First-principles data

According to r2SCAN meta-GGA, an extra Co atom in amorphous AlN (charge +2, mean over cells' lowest sites) (remark: this method missed its lab check; a learned potential made the glass) has a d_NN of Co of 1.82 Å.